DFT results

r²SCAN run on silicon dioxide (SiO2) [Fddd, no. 70] finished: a-axis length = 4.719 Å, b lattice parameter = 9.432 Å, c-axis lattice parameter = 14.74 Å
PBEsol run on Ni2FeTi2Zr [P2_1/m, no. 11], (010) surface, film thickness 6.2 Å (remark: doubtful) finished: electron work function = 4.0 eV